Simulation summary

compound, functional, result
"P-6m2 TaN(10-10) on R-3 Ba2BiSbO6(01-12), fit 3", r2SCAN+rVV10, minimum distance across the interface d_min 1.95 Å
AgCoO2 (0001)/cubic C (111), r2SCAN+rVV10, minimum distance across the interface d_min 2.07 Å
Mg (0001)/RbSmO2 (0001), r2SCAN+rVV10, minimum distance across the interface d_min 3.91 Å; potential step due to the interface dipole 2.16 eV
ZrRu (100)/BiCuS2 (001), r2SCAN+rVV10, minimum distance across the interface d_min 2.53 Å; potential step due to the interface dipole -0.563 eV
NbIr (101)/monoclinic Ga2O3 (100), r2SCAN+rVV10, minimum distance across the interface d_min 2.14 Å; potential step due to the interface dipole 0.0680 eV
R-3m Sb(01-15) on P21/c As2Se3(010), r2SCAN+rVV10, minimum distance across the interface d_min 3.14 Å; potential step due to the interface dipole -0.186 eV
MnPd (101)/MgB4 (001), r2SCAN+rVV10, minimum distance across the interface d_min 2.20 Å; potential step due to the interface dipole 0.246 eV
I4/mmm Y2BiO2(001) on Fd-3m MgAl2O4(100), r2SCAN+rVV10, minimum distance across the interface d_min 2.13 Å
Fm-3m Al(100) on P-3m1 La2O2Se(01-11), r2SCAN+rVV10, minimum distance across the interface d_min 1.84 Å; potential step due to the interface dipole 1.67 eV
Sr (0001)/LuNiSb (110), r2SCAN+rVV10, minimum distance across the interface d_min 2.87 Å; potential step due to the interface dipole -1.06 eV
Fddd TiSi2(001) on P-6m2 InSe(0001), r2SCAN+rVV10, minimum distance across the interface d_min 2.79 Å; potential step due to the interface dipole -0.625 eV
TaSb2 (001)/RbNdS2 (0001), r2SCAN+rVV10, minimum distance across the interface d_min 3.58 Å; potential step due to the interface dipole 2.58 eV